Computed values

O atoms randomly occupying interstitial sites in Ni2Al3 (P-3m1) (c = 6.0/100 per lattice site, initialized at the position found in a DFT site search) was studied in PBEsol (remark: the interstitials may not be on their most stable site; many interstitials left their starting site; not fully relaxed), where its N(E_F) equals 0.26 states/(eV atom).
Within r²SCAN, an isolated [100] wire in vacuum, 1.21 nm in diameter, of elemental rhodium (Fm-3m) (32 atoms in one repeat length) (remark: magnetic here, unlike the bulk, perhaps spuriously; functionals differ widely on its moments) is found to have a N(E_F) of 1.43 states/(eV atom).
Within RPBE on rescaled r2SCAN geometries, a free-standing 1.78 nm thick (111) film of Ir (Fm-3m) (8 atomic layers, with 7.8 F atoms/nm² adsorbed in an ordered layer on the top face) is found to have a Fermi-level DOS normalized per conductor atom of 0.949 states/(eV atom).
A free-standing (0001) nanofilm (thickness 0.8 nm) of molybdenum monophosphide (P-6m2) (atomic layers: 5, termination: Mo on both faces) was studied in PBEsol + non-self-consistent spin-orbit coupling on rescaled r2SCAN geometries (remark: functionals differ widely on its moments), where its N(E_F) equals 1.21 states/(eV atom).
A free-standing (110) nanofilm (thickness 1.41 nm) of columbium (Im-3m) (6 monolayers) was studied in PBEsol + non-self-consistent spin-orbit coupling on rescaled r2SCAN geometries, where its N(E_F) equals 1.38 states/(eV atom).
Randomly placed interstitial O atoms in Al3Ti (I4/mmm) (D022 structure, 12.0 per 100 lattice sites) was studied in PBEsol, where its N(E_F) equals 0.47 states/(eV atom).
A free-standing (110) nanofilm (thickness 0.4 nm) of cobalt monoaluminide (Pm-3m) (2 monolayers) was studied in r2SCAN on rescaled PBEsol geometries (remark: functionals differ widely on its moments), where its N(E_F) equals 0.646 states/(eV atom).
A random distribution of nickel vacancies in nickel monosilicide (Pnma) (6% of Ni sites, equivalent to 3.1 per 100 total lattice sites) was studied in PBEsol, where its N(E_F) equals 0.27 states/(eV atom).
An isolated [110] wire in vacuum, 1.02 nm in diameter, of copper (Fm-3m) (18 atoms in one repeat length) was studied in RPBE on rescaled r2SCAN geometries, where its N(E_F) equals 0.305 states/(eV atom).
Within RPBE on rescaled PBEsol geometries, an isolated [111] wire in vacuum, 0.93 nm in diameter, of platinum (Fm-3m) (31 atoms in one repeat length) is found to have a N(E_F) of 2.63 states/(eV atom).
N atoms randomly occupying interstitial sites in ruthenium monoaluminide (Pm-3m) (6.1 defects per 100 lattice sites) was studied in r2SCAN on PBEsol geometries, where its N(E_F) equals 0.69 states/(eV atom).
Within LDA on PBEsol geometries, a random distribution of C on the N sublattice of titanium(III) nitride (Fm-3m) (12% of N sites, equivalent to 5.8 per 100 total lattice sites) is found to have a N(E_F) of 0.38 states/(eV atom).
Within PBEsol on rescaled r2SCAN geometries, an isolated [100] wire in vacuum, 0.76 nm in diameter, of wolfram (Im-3m) (9 atoms in one repeat length) is found to have a N(E_F) of 1.03 states/(eV atom).
Randomly placed Ni vacancies in Ni2Si (Pnma) (3.1 per 100 lattice sites, or 5% of the Ni sites) was studied in LDA on PBEsol geometries, where its N(E_F) equals 0.46 states/(eV atom).
A free-standing (100) nanofilm (thickness 0.71 nm) of cobalt disilicide (Fm-3m) (ordered array of 7.1 nitrogen adatoms per nm² on the upper face of 5 atomic layers ending in silicon on both sides) was studied in r²SCAN, where its Fermi-level DOS normalized per conductor atom equals 0.309 states/(eV atom).
A free-standing 1.72 nm thick (110) film of PtAl (P213) (30 atomic layers, both faces Al-terminated and cut 0.65 Å above the next Al/Pt layer) was studied in PBEsol on rescaled r2SCAN geometries, where its N(E_F) equals 0.308 states/(eV atom).
N atoms randomly occupying interstitial sites in elemental tantalum (Im-3m) (6.0 defects per 100 lattice sites) was studied in PBEsol, where its N(E_F) equals 1.0 states/(eV atom).
Within RPBE on rescaled r2SCAN geometries, an isolated [100] wire in vacuum, 0.43 nm in diameter, of cobalt monosilicide (P2_13) (6 atoms per unit cell, composition Co3Si3) (remark: partly reconstructed from the ideal cut; functionals differ widely on its moments) is found to have a N(E_F) of 1.05 states/(eV atom).
Within RPBE on rescaled r2SCAN geometries, a free-standing (110) nanofilm (thickness 0.91 nm) of moly disilicide (I4/mmm) (4 monolayers) is found to have a N(E_F) of 0.355 states/(eV atom).
Within PBEsol + non-self-consistent spin-orbit coupling on rescaled r2SCAN geometries, a free-standing 0.47 nm diameter [100] nanowire of RuSi (Pm-3m) (4 atoms per repeat, as Ru2Si2) is found to have a N(E_F) of 1.13 states/(eV atom).
Within r²SCAN, a free-standing 1.65 nm diameter [110] nanowire of WSi2 (I4/mmm) (72 atoms per repeat, as W24Si48) (remark: magnetic here, unlike the bulk, perhaps spuriously; functionals differ widely on its moments; its moments gain little, and may vanish with more k-points) is found to have a N(E_F) of 0.397 states/(eV atom).
Within LDA on PBEsol geometries, O atoms randomly occupying interstitial sites in scandium trialuminide (Pm-3m) (5.8 defects per 100 lattice sites) is found to have a N(E_F) of 0.35 states/(eV atom).
Within RPBE on rescaled r2SCAN geometries, a free-standing 0.65 nm thick (110) film of ZrN (Fm-3m) (4 atomic layers) (remark: functionals differ widely on its moments) is found to have a N(E_F) of 0.589 states/(eV atom).
Within RPBE on rescaled r2SCAN geometries, a free-standing (110) nanofilm (thickness 1.21 nm) of nickel monoaluminide (Pm-3m) (thickness: 6 atomic layers, adsorbate: H (ordered, top side only), coverage: 8.6 atoms/nm²) is found to have a Fermi-level DOS normalized per conductor atom of 0.448 states/(eV atom).
Within r²SCAN, a free-standing 0.55 nm thick (100) film of IrSi (Pnma) (6 atomic layers, both faces Si-terminated and cut 1.00 Å above the next Ir layer) is found to have a N(E_F) of 0.550 states/(eV atom).
A free-standing 1.24 nm thick (111) film of NiSi2 (Fm-3m) (12 atomic layers, both faces Si-terminated and cut 0.78 Å above the next Ni layer) was studied in r²SCAN, where its N(E_F) equals 0.296 states/(eV atom).
Vanadium atoms randomly occupying silicon lattice sites in vanadium disilicide (P6_222) (18% of Si sites, equivalent to 12.2 per 100 total lattice sites) was studied in LDA on PBEsol geometries, where its N(E_F) equals 0.60 states/(eV atom).
Within r2SCAN on PBEsol geometries, amorphous-phase Ir20Al80 (structure obtained by quenching the liquid) (remark: a learned potential made the glass) is found to have a DOS at the Fermi level of 0.27 states/(eV atom).
Within PBEsol, randomly placed C atoms on N sites in Ta2N (P-3m1) (3.0 per 100 lattice sites, or 9% of the N sites) is found to have a N(E_F) of 0.38 states/(eV atom).
A random distribution of Mo on the Ta sublattice of tantalum(IV) carbide (Fm-3m) (6% of Ta sites, equivalent to 2.9 per 100 total lattice sites) was studied in LDA on PBEsol geometries, where its N(E_F) equals 0.32 states/(eV atom).
Within RPBE on rescaled r2SCAN geometries, a free-standing (110) nanofilm (thickness 0.21 nm) of rhodium aluminide (Pm-3m) (number of atomic layers N = 1) is found to have a N(E_F) of 1.23 states/(eV atom).
A free-standing (111) nanofilm (thickness 0.91 nm) of molybdenum (Im-3m) (10 monolayers) was studied in PBEsol on rescaled r2SCAN geometries, where its N(E_F) equals 0.788 states/(eV atom).